B3LYP-D4/C-PCM with no outer waters gives the uncharged aqueous species [NbO(H2PO4)(OH)2(H2O)2] (distorted octahedral, singlet, ligand bound by 1 phosphoryl O, protonated at phosphoryl O ×2; ligand, in any protonation state: phosphate) a highest ν_harm of 3809 1/cm.

r²SCAN+rVV10//rev-vdW-DF2 predicts that the decomposition of adsorbed Al(CH3CH(CH2)CH3)2I to adsorbed Al(CH3CH(CH2)CH3)2 and an adsorbed I atom on the Al-terminated (001) surface of θ-CuAl2 (remark: the same calculation in rev-vdW-DF2 missed its lab check) has an activation energy (Ea) relative to the adsorbed reactant state of 0.26 eV and a TS energy vs. gas-phase reactant of -1.46 eV.